crystal & case & functional & remark & result \\
\hline
N(CH$_{3}$)$_{2}$(ads) on CoSi$_{2}$(111) with Si termination & - & rev-vdW-DF2 & - & nearest surface Si distance from adsorbate N 1.82 Å; nearest surface Co distance from adsorbate N 2.15 Å; maximum C–H bond distance in the adsorbate 1.10 Å; intra-adsorbate C–N bond length 1.47 Å \\
CH$_{3}$C(CH$_{3}$)N–NiSi(010) adsorption system (nickel/silicon surface termination, Miller indices in the b < a < c setting) & - & rev-vdW-DF2 & - & nearest surface Si distance from adsorbate N 1.90 Å; C–C bond distance in the adsorbate 1.49 Å; intra-adsorbate C–N bond length 1.30 Å \\
CH$_{3}$NH$_{2}$(ads) on NiSi$_{2}$(111) with Si termination & - & rev-vdW-DF2 & - & nearest surface Si distance from adsorbate N 1.98 Å; intra-adsorbate C–H bond length 1.10 Å; intra-adsorbate C–N bond length 1.49 Å; intra-adsorbate N–H bond length 1.03 Å \\
N$_{2}$ adsorbate on an unpassivated Si$_{0.5}$Ge$_{0.5}$(100) substrate, p(2×2) buckled-dimer reconstruction & coverage 0.82 per nm², intact & r2SCAN+rVV10 & one random arrangement of the alloy & minimum N-Si distance between adsorbate N and surface Si 1.88 Å; largest N-N bond length change upon adsorption 0.016 Å \\
atomic N adsorbed on amorphous SiO2 with 4.1 F per nm² & coverage 0.69 per nm² & r2SCAN+rVV10 & distant slab atoms move, so it may depend on the cell's size; one small patch, and a learned potential made the glass; the surface is metastable, as it has a lower form; a bond of the surface opens & minimum N-Si distance between adsorbate N and surface Si 1.77 Å; minimum N-O distance between adsorbate N and surface O 1.38 Å \\
NH2 adsorbed on Si-terminated hexagonal MoSi2(10-11) & - & rev-vdW-DF2 & - & nearest surface Si distance from adsorbate N 1.84 Å; nearest surface Mo distance from adsorbate N 2.31 Å; maximum N–H bond distance in the adsorbate 1.03 Å \\
SiClN(CH$_{3}$)$_{2}$(ads) on NbSi$_{2}$(10-12) with Si termination & - & rev-vdW-DF2 & - & nearest surface Si distance from adsorbate N 1.95 Å; shortest Si_ads–Si_surf distance 2.50 Å; nearest surface Nb distance from adsorbate Si 2.62 Å; maximum C–N bond distance in the adsorbate 1.49 Å; intra-adsorbate N–Si bond length 1.93 Å; intra-adsorbate Si–Cl bond length 2.13 Å \\
N(CH3)2 adsorbed on Si-terminated tetragonal WSi2(112) & - & rev-vdW-DF2 & - & nearest surface Si distance from adsorbate N 1.73 Å; maximum C–H bond distance in the adsorbate 1.11 Å; maximum C–N bond distance in the adsorbate 1.46 Å \\
SiN adsorbed on Si-terminated MnP-type RhSi(011) (axes b < a < c) & - & rev-vdW-DF2 & - & nearest surface Si distance from adsorbate N 1.73 Å; nearest surface Rh distance from adsorbate N 2.25 Å; nearest surface Rh distance from adsorbate Si 2.40 Å; shortest Si_ads–Si_surf distance 2.68 Å; intra-adsorbate N–Si bond length 1.72 Å \\
NO adsorbed on Si-terminated C49-TiSi2(021) (axes a < c < b) & - & rev-vdW-DF2 & the surface itself rearranges & nearest surface Si distance from adsorbate N 1.81 Å; nearest surface Ti distance from adsorbate N 2.11 Å; nearest surface Si distance from adsorbate O 1.77 Å; nearest surface Ti distance from adsorbate O 2.19 Å; intra-adsorbate N–O bond length 1.50 Å \\
adsorbed SiN on Co/Si-terminated CoSi(100) & - & rev-vdW-DF2 & - & nearest surface Si distance from adsorbate N 1.79 Å; nearest surface Co distance from adsorbate N 1.84 Å; nearest surface Co distance from adsorbate Si 2.39 Å; shortest Si_ads–Si_surf distance 2.64 Å; intra-adsorbate N–Si bond length 1.80 Å \\
HNEtMe adsorbed on bare Si(100), with buckled dimers (p(2×2)) & coverage 0.85 per nm², intact & r2SCAN+rVV10 & - & minimum N-Si distance between adsorbate N and surface Si 1.94 Å; largest change in C-N bond length on adsorption 0.042 Å; largest change in C-H bond length on adsorption -0.014 Å; largest change in N-H bond length on adsorption 0.012 Å \\